DFT results

Q: What does WC give for HfGeO4 (100) [P-421m, tetragonal] (t_film = 6.9 Å)?
A: The computed energy gap is 3.26 eV.

Q: What does HSE06 give for Rb2CuVS4 (010) [Fddd, orthorhombic] (t_film = 13.2 Å)?
A: The specific surface energy is 0.24 J m⁻².

Task: estimate the BEEF-vdW result for La3RhSe2 (110) [I4/mmm, tetragonal] (t_film = 12.1 Å).
Answer: DOS within ~0.2 eV of EF 0.771 states/eV per atom

Q: What does HSE06 give for In4N3As (11-20) [P3m1, trigonal] (t_film = 3.7 Å)?
A: The EA is 3.60 eV.

Q: What does M05 give for a Si substitutional on Ge in Rb2CdGe [Cmcm, orthorhombic] (site fraction 1/8)?
A: The computed widest band gap in the vicinity of the Fermi level is 1.509 eV and the computed ε(lowest unoccupied) − ε(highest occupied) is 1.509 eV.

Q: What does SCAN+rVV10 give for neutral C in an interstitial position in Sr8AuAs5 [I-4, tetragonal] (28-atom cell, μi = μi(pure element)) (remark: doubtful: it includes the strain energy of another functional's geometry)?
A: The defect formation energy is 3.20 eV.

Q: What does r2SCAN give for Ga substituting for Al in LaYAl2 [P4/mmm] (1 in 16)?
A: The ΔE_sub is -0.43 eV.

Task: estimate the SOGGA result for the (010) surface of UCdO4 [Cmmm] (7.1 Å film).
Answer: VBM depth below vacuum 6.68 eV